Formula & Symmetry & System & Method & Enthalpy of solution of Ir [eV] & Iridium solution energy E_sol at saturation [eV] & Misfit volume of Ir [Å³] \\
\hline
Hf₆CN₅ & C2/m, #12 & Ir in dilute solid solution & DFT (r2SCAN) & 2.50 & 2.94 & 4.9 \\
Ta₅Si₃N & P6₃/mcm, #193 & Ir in dilute solid solution & DFT (r2SCAN) & -0.20 & 1.19 & 3.8 \\